First-principles data

Calculations on the reaction CH3CH2OH* + I* → CH3CH2O* + HI* on Mo(110) precovered with 5.3 I per nm² (1.12 nm² cell) with rev-vdW-DF2 (remark: not checked against measurements; the layer rearranges into a higher form than its reference, and a lower one may exist) yield a ΔE of reaction with adsorbates at infinite separation of 0.81 eV. With RPBE//rev-vdW-DF2, we obtain for loss of SiH3 from adsorbed SiH3CH3, giving CH3* and SiH3*, on Si-terminated Mo3Si(110) already carrying 3.0 CO per nm² (1.35 nm² cell) (remark: not checked against measurements) a ΔE of reaction with adsorbates at infinite separation of 0.22 eV. With RPBE//r²SCAN+rVV10, we obtain for the etch step (*Si)(*SiF)2SiF + Cl(g) → (*Si)(*SiF)SiClF + *SiF• (Cl• breaking the Si-Si chain bond) on F-covered Si(110) with one adatom bound to each topmost Si (1.25 nm² cell) (remark: not checked against measurements; other bonds change too; without the halogen atom's spin-orbit coupling) a relative energy of the product (separated reactants = 0) of -0.25 eV. With optB88-vdW//rev-vdW-DF2, we obtain for the reaction ZrBr* + H* → Zr* + HBr* on Si-terminated ZrSi2(021) (axes c < a < b) (remark: this method puts whole depositions too far uphill) a ΔE of reaction with adsorbates at infinite separation of 2.66 eV.